DFT results

Calculations on a S atom occupying an O lattice site neighboring a Nb atom occupying a Hf lattice site in baddeleyite-type hafnium oxide (charge +1, on the O site with 3 Hf at 2.04 to 2.14 Å, atom: S with 1 Nb at 2.32 Å, 4 Hf at 2.41 to 3.19 Å and 9 O at 2.64 to 2.99 Å, part of the defect) with r2SCAN meta-GGA yield a net Bader charge on S in the ground state of -1.00 e.
Calculations on a Zn atom occupying a Ga lattice site neighboring a S atom occupying an As lattice site in CuAu-type InGaAs2 (In and Ga in alternate (001) planes (the real alloy is mostly random), charge 0, atom: S with 1 Ga at 2.45 Å, 1 Zn at 2.58 Å and 2 In at 2.62 Å, part of the defect) with r2SCAN meta-GGA yield a net Bader charge on S in the ground state of -0.89 e.
Calculations on an S atom (in C2H5S; bonded to C, and to Al of the surface; accepting an H bond from O) of reacted EtSH (split into C2H5S (on Al) and H (on O)) on bare α-Al2O3 (1-102) substrate (coverage 0.82 per nm²) with r2SCAN on r2SCAN+rVV10 geometries (remark: other products may be lower) yield a S Bader charge (ground state) of -0.74 e, a Bader charge of S with the core hole (hole charge included) of -0.38 e and a core-hole-induced increase in the adsorbate's Bader electron count (overestimates CT) of 0.22.
Calculations on a missing S atom neighboring a Na atom occupying a Zn lattice site in zinc-blende ZnS (charge +1, atom: S with 3 Zn at 2.28 to 2.30 Å and 1 Na at 2.63 Å, 2.6 Å from the defect) with r2SCAN meta-GGA yield a net Bader charge on S in the ground state of -1.01 e and a S Bader charge variation ΔQ with respect to the perfect lattice of -0.07 e.
With r2SCAN on r2SCAN+rVV10 geometries, we obtain for an S atom (bonded to O and Si of the surface) of reacted atomic S (turned into HOS (with OH from the slab, on Si)) on SiO2(0001) (α-quartz, 9.7 geminal silanols/nm²) (coverage 0.70 per nm²) (remark: other products may be lower) a S Bader charge (ground state) of -0.16 e, a Bader charge of S with the core hole (hole charge included) of 0.14 e and a core-hole-induced increase in the adsorbate's Bader electron count (overestimates CT) of 0.69.
With r2SCAN meta-GGA, we obtain for Se on S's site next to Se on S's site in 2H-MoS2 (space group P63/mmc) (2H polytype, at the measured lattice, charge 0, atom: S with 3 Mo at 2.40 Å, 5.5 Å from the defect) a net Bader charge on S in the ground state of -0.62 e and a S Bader charge variation ΔQ with respect to the perfect lattice of 0.00 e.